{"compound": "a-Te-As (12 at.% As, balance Te)", "method": "r²SCAN with HSE06's shift", "remark": "a learned potential made the glass", "real part of the refractive index at 1550 nm": 4.944}
{"compound": "a-La2O3", "system": "C interstitial (C_i), mean across sites", "method": "HSE06 hybrid DFT", "remark": "this method missed its lab check; a learned potential made the glass", "vertical charge transition level above the VBM, charge -3 to -4 [eV]": 4.44, "vertical trap depth below the conduction band edge for q = -3 → -4 [eV]": 0.35, "vertical charge transition level above the VBM, charge -4 to -3 [eV]": 2.84, "vertical trap depth below the conduction band edge for q = -4 → -3 [eV]": 1.95}
{"compound": "amorphous Sb43Si19Se28Te10", "method": "r2SCAN meta-GGA", "remark": "a learned potential made the glass", "static dielectric constant": 20.853}
{"compound": "amorphous tin indium zinc gallium oxide (In/(Sn+In+Zn+Ga) = 0.23, Zn/(Sn+In+Zn+Ga) = 0.22, Ga/(Sn+In+Zn+Ga) = 0.11)", "method": "r²SCAN+rVV10", "remark": "a learned potential made the glass", "material density [g cm⁻³]": 6.534, "E-modulus [GPa]": 130.062, "mean coordination of the cations": 5.442, "mean bond length [Å]": 2.069, "per-atom formation energy [eV/atom]": -1.772}
{"compound": "amorphous Si80Y15Ti5 oxynitride with 38% N", "method": "r2SCAN meta-GGA", "remark": "a learned potential made the glass", "calculated bandgap with tail states [eV]": 2.643}
{"compound": "a-SiTaON (19.8 at.% Si, 14.9 at.% Ta, 42.5 at.% O and 22.9 at.% N)", "method": "HSE06 hybrid DFT", "remark": "a learned potential made the glass", "calculated bandgap with tail states [eV]": 3.659}
{"compound": "amorphous boron silicon magnesium phosphorus oxide (Si/(B+Si+Mg+P) = 0.26, Mg/(B+Si+Mg+P) = 0.24, P/(B+Si+Mg+P) = 0.2)", "method": "r2SCAN meta-GGA", "remark": "a learned potential made the glass", "static dielectric constant": 4.654}
{"compound": "a-SiZrBaON (27.3 at.% Si, 9.1 at.% Zr, 5 at.% Ba, 19.9 at.% O and 38.7 at.% N)", "method": "r²SCAN+rVV10", "remark": "a learned potential made the glass", "κ_min (Cahill-Pohl, 300 K) [W/mK]": 1.2, "Cahill–Pohl κ_min in the high-temperature limit [W/mK]": 1.4, "speed of sound (longitudinal) [km/s]": 6.62, "shear wave velocity [km/s]": 3.66}